DFT results

alpha-Al2O3 (R-3c), P on O's site, net spin 0 μB at charge +3 and 1 μB at charge +2, in a metastable form at charge +3 by HISS + one-dimensional multiphonon theory with HSE06 coupling (remark: it has rearranged away from the named sites; one charge is never the lowest (negative U); the repulsion is overstated; such values missed their lab check badly, and real capture can be far faster) -> direct multiphonon capture cross-section at 300 K (hole capture at charge +2) 6.6e-23 cm²
3C-SiC (F-43m), vacancy of Si, net spin 1 μB at charge +1 and 0 μB at charge 0 by HSE06 + one-dimensional multiphonon theory (remark: the same atoms are lower as another defect; may be a broken-symmetry spin state; the spin is unsure; such values missed their lab check badly, and real capture can be far faster) -> direct multiphonon capture cross-section at 300 K (hole capture at charge 0) 1.3e-14 cm², direct multiphonon capture cross-section at 150 K (hole capture at charge 0) 1.9e-14 cm², direct multiphonon capture cross-section at 450 K (hole capture at charge 0) 9.5e-15 cm², direct multiphonon capture coefficient at 300 K (hole capture at charge 0) 1.1e-07 cm³/s, activation energy of the capture cross-section near 300 K (hole capture at charge 0) -0.02 eV
wurtzite gallium nitride (P6₃mc), defect pair of a scandium-for-gallium substitution and a missing nitrogen atom (Sc(Ga)–V(N)), N↑ − N↓ equivalent to 0 μB at q = +1 and 1 μB at q = 0 by HISS + one-dimensional multiphonon theory with HSE06 coupling (remark: from an extrapolated curve; other routes probably dominate; such values missed their lab check badly, and real capture can be far faster) -> direct multiphonon capture cross-section at 300 K (electron capture at charge +1) 1.7e-16 cm²
baddeleyite-type hafnium oxide, defect pair of a zirconium-for-hafnium substitution and hydrogen in an interstitial position (Zr(Hf)–Hᵢ), total magnetic moment 1 μB for q = 0 and 0 μB for q = -1, metastable configuration at q = -1 by HSE06 + one-dimensional multiphonon theory (remark: one charge is never the lowest (negative U); a lower electronic state was found; near or past the s-wave limit, so it only shows fast capture; such values missed their lab check badly, and real capture can be far faster) -> direct multiphonon capture cross-section at 300 K (electron capture at charge 0) 1.7e-15 cm², direct multiphonon capture cross-section at 150 K (electron capture at charge 0) 6.9e-16 cm², direct multiphonon capture cross-section at 450 K (electron capture at charge 0) 2.9e-15 cm², direct multiphonon capture coefficient at 300 K (electron capture at charge 0) 1.6e-08 cm³/s, activation energy of the capture cross-section near 300 K (electron capture at charge 0) 0.04 eV